Computed values

When CdSiSe2S (#136) is calculated with r²SCAN, the volumetric mass density is 3.83 g cm⁻³, the energy relative to competing phases is 22 meV per atom and the E_coh is 3.42 eV per atom.

We ran r2SCAN+rVV10 on rubidium sodium titanium oxide (Rb3Na5Ti4O12) (#8) and found that its mean atomic volume is 14.3 A^3/atom.

We ran Boltzmann equation in r2SCAN on strontium lanthanum tantalum oxide (Sr2LaTaO6) (#14) (temperature: 300) and found that its κl,avg at T = 300 K (r²SCAN) is 1.79 W/(m K), its r2SCAN BTE phonon thermal conductivity κph in the direction of poorest heat conduction at 300 K is 1.70 W/(m K), its κL,max/κL,min at 300 K (r2SCAN, BTE) is 1.14, its average phonon broadening relative to mode frequency at 300 K from the BTE with the r2SCAN functional is 5.0 % and its Wigner coherence term as a fraction of the total lattice thermal conductivity at 300 K (r2SCAN, Boltzmann transport) is 30 %.

We ran r²SCAN on Ir3PtB (P3m1) and found that its mean atomic volume is 13.0 A^3/atom.